Calculated properties

Task: estimate the r2SCAN+D3(BJ) result for CdMg4Te8Zn3 in C2, monoclinic (remark: doubtful: it includes the strain energy of another functional's geometry).
Answer: mixing energy relative to MgZnTe2 and MgCdTe2 in the I-42d structure 2.997 meV/atom